The (110) surface of HfPdCu (space group P4/mmm) (7.1 Å film) was studied in r2SCAN, where its mean distance to the closest neighbouring atom equals 2.674 Å, its slab thickness between the outermost nuclei equals 4.765 Å and its shortest nearest-neighbor distance equals 2.630 Å.
LiCu2TaS4 (space group P-42m) was studied in HSE06, where its calculated bandgap equals 2.9 eV.
A fluorine-for-oxygen substitution (F_O) (next to 2 Cu) in LuCuO3 (space group Pnma) (1 of 24 replaced) was studied in HSE06, where its calculated largest gap near EF equals 0.595 eV, its calculated electronic gap between occupied and empty levels equals 0.275 eV, its net magnetic moment of the simulation cell (spin only) equals 1 μ_B and its largest on-site spin moment equals 0.465 μ_B.
Within HISS+SOC, LaRuCoB2 (100) (space group I-4m2) (t_film = 11.3 Å) (remark: doubtful: it includes the strain energy of another functional's geometry) is found to have an E_surf of 2.4 J/m².
Within PBEsol, CrRu5Si4 (space group P4/mmm) (remark: not the ground state) is found to have a softest optical mode frequency at q = 0 (negative if unstable) of 68.50 cm^-1.
A magnesium-for-beryllium substitution (Mg_Be) in SrBeF4 (space group P21/c) (1 of 8 replaced) was studied in HSE06, where its calculated largest gap near EF equals 9.469 eV and its calculated electronic gap between occupied and empty levels equals 9.469 eV.
Within LDA, Cu3InSe4 (100) (space group I-42m) (t_film = 14.0 Å) is found to have a density of states within about 0.2 eV of the Fermi energy of 0.637 states/eV per atom.
Within r2SCAN, a neutral arsenic interstitial (As_i) in Ga2Al6As5Sb3 (space group Cm) (simulation box of 48 atoms) is found to have a maximum host-atom displacement Δr_max of 1.256 Å.